First-principles data

At the DFT-r2SCAN level, an ordered substitutional alloy with Ga occupying 1/4 of the Al sites in AlN in #186 (wurtzite-type, uncharged Al₃GaN₄ cell with P3m1 symmetry, Ga ordered into full (0001) monolayers, shear plane (101̄0), shear direction [1̄21̄0], stress-free in all other components) shows an interatomic distance of the most elongated Al-N neighbor pair at 0% applied shear strain of 1.896 Å, an interatomic distance of the most elongated Al-N neighbor pair at 1.4% applied shear strain of 1.899 Å, an interatomic distance of the most elongated Al-N neighbor pair at 3.5% applied shear strain of 1.904 Å, an interatomic distance of the most elongated Al-N neighbor pair at 7% applied shear strain of 1.912 Å, an interatomic distance of the most elongated Al-N neighbor pair at 10.5% applied shear strain of 1.920 Å and an interatomic distance of the most elongated Al-N neighbor pair at 14% applied shear strain of 1.928 Å.